First-principles data

Task: estimate the PBEsol on r2SCAN geometries result for substitutional Ga on the Nb site in amorphous NbN (unweighted average over sites) (remark: not checked against measurements; a learned potential made the glass; some hops end in hardly any well; some hops differ from the host atom's; only 2 sites gave a value; sites were chosen for an easy hop of the host's atom).
Answer: ΔQ relative to Nb self-diffusion (ΔE_m − E_b, vacancy mechanism, E_b > 0 for attraction) -1.37 eV

Q: What does DFT-r2SCAN give for substitutional P on the Nb site in amorphous Ni60Nb40 (unweighted average over sites) (remark: this method missed its lab check; a learned potential made the glass; some hops differ from the host atom's; only 1 site gave a value; sites were chosen for an easy hop of the host's atom)?
A: The ΔQ relative to Nb self-diffusion (ΔE_m − E_b, vacancy mechanism, E_b > 0 for attraction) is -0.64 eV.